harmonic transition-state theory on rev-vdW-DF2 predicts that the reaction Mo(CH2CHCH2)Cp(CO)2* → Mo(CH2CHCH2)Cp(CO)* + CO* on Mo(110) precovered with 4.6 O per nm² (1.75 nm² cell) (remark: this method missed its lab check on clean surfaces' barriers; may be too fast, as any rise to the separated fragments isn't counted) has a log10 of the forward rate constant in s⁻¹ (200 °C) of 10.6, a log10 of the forward rate constant in s⁻¹ (300 °C) of 11.0, a log10 of the forward rate constant in s⁻¹ (400 °C) of 11.3 and a log10 of the reaction probability per collision from the gas (300 °C, if the layer doesn't block it) of 0.0.
harmonic transition-state theory on r2SCAN+rVV10//rev-vdW-DF2 gives the reaction RuO(C6H6)* → Ru(C6H6)* + O* on Ru(10-11) (remark: the same calculation in rev-vdW-DF2 missed its lab check on barriers; close to its periodic image, so may depend on the cell's size) a log10 of the forward rate constant in s⁻¹ (200 °C) of 8.7, a log10 of the forward rate constant in s⁻¹ (300 °C) of 9.5, a log10 of the forward rate constant in s⁻¹ (400 °C) of 10.0 and a log10 of the backward rate constant in s⁻¹ (300 °C, per site at unit coverages) of 6.9.
harmonic transition-state theory on optB88-vdW//rev-vdW-DF2 gives the reaction CCHCHCCHO* → CCHCHCCO* + H* on Rh(211) (remark: the same calculation in rev-vdW-DF2 missed its lab check on barriers) a log10 of the forward rate constant in s⁻¹ (200 °C) of 4.9, a log10 of the forward rate constant in s⁻¹ (300 °C) of 6.4, a log10 of the forward rate constant in s⁻¹ (400 °C) of 7.4 and a log10 of the backward rate constant in s⁻¹ (300 °C, per site at unit coverages) of 4.2.
harmonic transition-state theory on RPBE//rev-vdW-DF2 gives the surface reaction NH3(ads) + F(ads) → NH2(ads) + HF(ads) on Ir(111) (remark: a lower minimum lies just before the saddle) a log10 of the forward rate constant in s⁻¹ (200 °C, per site at unit coverages) of 6.1, a log10 of the forward rate constant in s⁻¹ (300 °C, per site at unit coverages) of 7.3 and a log10 of the forward rate constant in s⁻¹ (400 °C, per site at unit coverages) of 8.2.